Computed values

DD-r²SCAN run on HfO2 [Pca21], Al on Hf's site next to Y on Hf's site, in its lowest form at each charge (remark: not checked against measurements) finished: minimum principal component of the elastic dipole tensor for q = 0 (positive = expansive) = 4.5 eV, intermediate eigenvalue of the elastic dipole tensor in charge state 0 (positive for lattice expansion) = 11.5 eV, elastic dipole tensor, max. principal value (q = 0, > 0 for expansion) = 13.2 eV
r2SCAN run on CoSi (cobalt monosilicide) [P2₁3], (110) facet, B20 structure, 15.5 Å slab, relaxed in the 1×1 cell, cut between atomic planes 0.39 Å apart, with Si outermost on both sides, for the Co atom 1.41 Å below the outermost atom (remark: r2SCAN probably overstates the clean faces' magnetism) finished: out-of-plane displacement Δz from the bulk site (positive outward) = 0.04 Å, in-plane displacement from the bulk position = 0.05 Å, net Bader charge = -0.46 e, shortest cobalt-silicon distance = 2.279 Å, atomic magnetic moment = 0.38 μ_B
r2SCAN run on a Ge dangling bond (backed by three O) near the interface of GeO2 on Ge(001), 3.7 Å into the amorphous GeO2 from interface 2, total charge 0, reaction: Ge-Cl + H2O → Ge-OH + HCl (remark: one path at one site in one model; an end point may not be fully relaxed; not checked against measurements) finished: forward energy barrier = 0.64 eV, Ea,rev = 0.94 eV, energy of the final state relative to the initial state = -0.30 eV
PBEsol ΔSCF on r²SCAN geometries run on 2H-aluminum nitride, complex of Sc on the Al site and Sc on the Al site, charge 0, atom: N with 4 Al at 1.91 to 1.94 Å and 1 Sc at 2.88 Å, 2.9 Å from the defect (remark: such values missed their lab check) finished: ΔEB(N 1s) relative to the perfect crystal = 0.27 eV
r2SCAN run on P on the Si site at the (114)[11̄0] symmetric tilt grain boundary in C11b WSi₂, Si substitutional site, 3.5 Å off the boundary plane, 1 solute/0.82 nm² (remark: not checked against measurements) finished: solute binding energy relative to a substitutional site in bulk WSi₂, negative if bound = -0.25 eV
HSE06 on r²SCAN geometries run on wurtzite CdSe (P63mc) with Ga on 2.78% of the Cd sites (4.9×10²⁰ cm⁻³), periodic array of neutral dopants, at the undoped r2SCAN+rVV10 lattice, no spin-orbit coupling (remark: not checked against measurements) finished: band velocity at the Fermi surface normalized to the undoped band's (corrected for the dopant array's band folding) = 0.98, Bloch spectral weight of the unfolded band at the Fermi level EF = 83 %, relative Ga weight in the band's Fermi-surface states = 8.8 %, Fermi-surface band character from the original atom on the dopant site, before substitution = 1.3 %
rev-vdW-DF2 run on uncoated beta-Ga₂O₃(010), ordered monolayer of the alcohol C18H38O (R-OH → RO* + H*, R = octadecyl, H* on a surface anion), 4.37 molecules/nm², 3 per cell (remark: not checked against measurements; the uncoated surface has a lower, rebuilt form) finished: ΔE_rxn per molecule (vs uncoated surface + gas, negative if favourable) = -3.18 eV, areal reaction energy ΔE/A (uncoated surface and gas as reference, ΔE < 0 favorable) = -13.9 eV/nm²
r²SCAN+rVV10 run on (100)-oriented Si₀.₅Ge₀.₅ with a 2×1 surface whose dimer atoms each carry one H, etch step (*Ge)(*Si)Si(OH)2 + H2O(g) + H2O(g) → (*Si)Si(OH)3 + *GeH + H2O(g) (H2O breaking the Si-Ge back bond, with a second H2O as the proton's relay; once the site has reacted with 1 H2O), at the Si (initially O 1.64/1.65 Å, Si 2.36 Å, Ge 2.40 Å) where the 2.40 Å bond breaks, 1.22 nm² cell area (remark: one random arrangement of the alloy) finished: ZPE correction to Ea (adsorbed state → TS) = -0.04 eV, ZPE correction to the transition-state energy relative to the separated reactants = 0.17 eV, ZPE contribution to E_coads of both molecules before reaction = 0.21 eV, ZPE(separated products) − ZPE(separated reactants) = 0.02 eV
DD-r²SCAN run on zincblende aluminum arsenide, complex of Si on the Al site and Si on the Al site, minimum-energy configuration at every charge state (remark: the pair may not be bound; not checked against measurements) finished: lowest principal elastic dipole moment at charge +2 and EF = Ev (positive sign: defect expands the lattice) = -3.9 eV, intermediate principal double-force moment of the defect (elastic dipole, positive = expansive), charge +2, Fermi level at the top of the valence band = -3.7 eV, largest principal value of the elastic dipole tensor in charge state +2 with the Fermi level at the VBM (positive for lattice expansion) = -3.5 eV
r2SCAN run on O vacancy near an interface of the Hf₀.₅Zr₀.₅O₂/SiO₂/Si(001) stack, 2.1 Å into the amorphous SiO2 from interface 2, the first interface of SiO2 with Hf0.5Zr0.5O2, at a site bonded to 2 Si (remark: one site in one model; shallow levels aren't counted) finished: equilibrium charge state for any Fermi level position in the Si gap = 0.00 e
rev-vdW-DF2 + harmonic transition-state theory run on diffusion of subsurface N toward the Ti(0001) surface, areal density 1.9 N atoms/nm², from the strongest binding site no more than 2.15 Å below the surface to the strongest one on it (remark: this method missed its lab check; magnetic, but relaxed without spin) finished: log10 k (k in s⁻¹) at 200 °C = 1.5, log10 k (k in s⁻¹) at 300 °C = 3.6, log10 k (k in s⁻¹) at 400 °C = 5.0
r²SCAN+rVV10 run on SiMe3(NMe2) adsorbed on InP(100)-(2×2), ending in P dimers with one H each, molecularly adsorbed at 0.72 per nm² finished: net Bader charge of the adsorbate = 0.01 e, ΔE_vac on adsorption = -0.37 eV
finite-field PBEsol run on hydroxylated α-cristobalite SiO₂(101) (single silanols, 4.9 OH/nm²), those unreacted O-H bonds that were held in place (7 per cell) around the step O-MoCl4* + NH3 → O-MoCl3(NH2)* + HCl (earlier: MoCl5 binds at O-H and loses Cl as HCl), 1.6 nm² per periodic cell (remark: not checked against measurements; the product may have lower forms; each bond is taken as a local mode) finished: integrated molar absorption coefficient summed over their IR stretching bands (after the step, field normal to the surface) = 348 km/mol
HSE06 on r²SCAN geometries run on bulk SiGe (F-43m) in which 3.12% of the germanium sites are occupied by vanadium (impurity density 7.3×10²⁰ cm⁻³), atomically ordered alloy, neutral dopants on a regular lattice, r2SCAN cell of the dopant-free crystal, SOC off (remark: not checked against measurements; unreliable, as the coarse k-mesh may polarize the carriers falsely) finished: spin magnetic moment per dopant atom = 3 μ_B, V local moment = 2.22 μ_B, magnetic moment μNN on the neighbors of V = -0.08 μ_B
r2SCAN run on excess Pt atom in non-crystalline Ru₈₀P₂₀, relaxed from the largest voids, site-averaged (remark: not checked against measurements; a learned potential made the glass) finished: heat of solution relative to bulk Pt = 0.88 eV, insertion energy at the transition state of the easiest hop, with respect to bulk Pt = 2.16 eV
r2SCAN run on 4H-silicon carbide, complex of Al on the Si site and vanadium on the Si site, 4H, 0 charge state, two Si sites coordinated by 4 C (1.89–1.90 Å) and by 4 C (1.88–1.89 Å) respectively finished: Bader charge on a single C atom at 1.2 Å from the defect centre = -2.29 e, C Bader charge averaged over 2 atoms of the type with the lower signed value among 2 types 2.5 Å from the defect center = -2.79 e, average Bader charge of 2 C atoms 2.5 Å from the defect center (higher-valued of 2 types at that distance) = -2.36 e, q_Bader(Si) averaged over 2 atoms 2.7 Å from the defect center = 2.74 e, Bader charge on a single C atom at 3.3 Å from the defect centre = -2.37 e, Bader charge on a single C atom at 3.4 Å from the defect centre = -2.77 e
r²SCAN+rVV10 run on lone Cr ad-atom on Al(110) (remark: this method missed its lab check on metal adatoms; one such structure, met by chance) finished: adsorption energy from the free atom, once it has entered or rearranged the surface = -3.581 eV
rev-vdW-DF2 run on clean Ir(111), ordered monolayer of the thiol C6H6S (R-SH → RS* + ½ H2, R = phenyl), 3.93 molecules/nm², 2 per cell (remark: this kind of calculation missed its lab check; such tilts were far too large) finished: average tail tilt angle from the surface normal = 37 deg
RPBE on rescaled r²SCAN geometries run on Cu [Fm-3m], cleavage through a sheet of interstitial He in the (100) plane, 3.92 He per nm² or 1 per 4 primitive cells of the plane, neutral cell, cut between atomic planes 1.79 Å apart (remark: not checked against measurements) finished: E_seg per He atom (bulk → relaxed cleavage surface, negative values weaken cohesion) = -4.08 eV, relative change in relaxed work of separation with respect to the pure crystal = -97.3 %, relaxed cleavage energy (sum over both faces) = 0.068 J m-2
PBEsol on rescaled r²SCAN geometries run on Re (rhenium) [P6₃/mmc], free-standing [21̄1̄0] nanowire (d = 0.45 nm), 3-atom repeat unit (remark: this method missed its lab check on elements' work functions) finished: electron work function = 4.60 eV
TASK on r²SCAN geometries run on ZnTe (F-43m) with Br on 6.25% of the Te sites (1.1×10²¹ cm⁻³), periodic array of neutral dopants, at the undoped r2SCAN+rVV10 lattice, no spin-orbit coupling (remark: not checked against measurements; the sampled k-points may miss some valleys) finished: Fermi level referenced to the CBM in the charged, jellium-compensated undoped cell with as many conduction electrons = 0.592 eV
PBEsol ΔSCF on HSE06 geometries run on a-Al₂O₃-coated a-InGaZnO₄, O atom (bonded to 1 H at 0.97 Å and 2 In at 2.15 to 2.22 Å; bonded to the added H; 6.9 Å into the amorphous InGaZnO4 from the interface) at W on Ga's site with added H (charge +4; 6.7 Å into the amorphous InGaZnO4 from the interface) in a stack (remark: atoms' shifts narrowly missed their lab check; one small model of the interface; includes a wider rearrangement of the stack) finished: EB(O 1s, with defect) − EB(O 1s, same atom without defect) = 2.13 eV, ΔEB^initial(O 1s) vs. the same atom without the defect = 1.40 eV, final-state relaxation contribution to the O 1s BE shift vs. the same atom with no defect = 0.73 eV
HSE06 on r²SCAN geometries run on amorphous In-Ga-Zn oxide (In:Ga:Zn = 1:4:1), In atom (bonded to 6 O; 3.53 Å from the defect) at an O vacancy (charge +2; the missing O was bonded to 3 In and 1 Ga; nearest metals In at 2.4 Å, In at 2.5 Å, In at 2.5 Å, Ga at 2.5 Å and Ga at 3.2 Å) (remark: such values missed their lab check, which had only other elements; a learned potential made the glass; includes a lasting rearrangement of the glass; the sign means little, as η is near 1) finished: nuclear quadrupole interaction constant C_Q(¹¹⁵In) = 216 MHz
RPBE on rescaled r²SCAN geometries run on CoSi2 [Fm-3m], free-standing 1.13 nm thick (110) film, 6 atomic layers, with 5 H atoms/nm² adsorbed in an ordered layer on the top face (remark: not checked against measurements) finished: [E(slab + n H) − E(slab) − (n/2) E(H₂)]/n without ZPE = -0.11 eV